First-principles data

Formula  Symmetry  Case  lab value  Functional  Remark  E_form [eV per atom]
Ag2Cu3F8  C2/m  -  -  r2SCAN+rVV10  doubtful: it includes the strain energy of another functional's geometry  -1.57
Cd3HgSe3S  Amm2, orthorhombic  -  -  vdW-DF3-opt1  doubtful: it includes the strain energy of another functional's geometry  -0.50
Mn3Fe9CoNi2  Cm, monoclinic  -  -  MACE-MPA-0 (machine-learned potential)  -  0.09
CuAg3Si2S2Se4  P1  -  -  r2SCAN  -  -0.37
HfZn3Al2Ga  C2/m, monoclinic  -  -  r2SCAN+SOC  -  -0.17
Al8P5Bi3  Pm, monoclinic  -  -  MACE-MPA-0 (machine-learned potential)  -  -0.28
Al5NAs3Sb  Cm  -  -  PBEsol  -  -0.39
Bi2SbTe  R-3m, rhombohedral  -  -  SOGGA  doubtful: it includes the strain energy of another functional's geometry  -0.05
Ba4Si2Te5S3  P1, triclinic  -  -  r2SCAN  -  -1.50
Cr2PdTe6  P-31m, trigonal  2D form, 1-layer  -  MACE-MPA-0 (machine-learned potential)  doubtful: it includes the strain energy of another functional's geometry  -0.21
AuCu4MgZn3  Fmm2, orthorhombic  -  -  HSE06  -  -0.13
Ca2SiO4  C2/c, monoclinic  -  Ca2SiO4 (β, P21/c): formation enthalpy -551.5 kcal/mol, or -3.416 eV/atom (298 K)  HSE06  -  -3.12
SnGePt2O8  Immm, orthorhombic  -  -  BEEF-vdW  -  -1.01
Cs2PtF6  P-3m1, trigonal  -  -  LDA  -  -2.49
ordered Ta0.5Nb1.5C  Pmn21, orthorhombic  -  -  vdW-DF2  doubtful: it includes the strain energy of another functional's geometry  -0.50
In2Ga3AsSb4  R3m, rhombohedral  -  -  PBEsol  -  -0.11